Simulation summary

r2SCAN+rVV10 predicts that a film of Cr2AlC(10-10) [P6_3/mmc] on AlGaAs2(100) [P-4m2] [zincblende (110)] (remark: this method failed a lab check: work of separation) has a separation work of 1.05 J/m².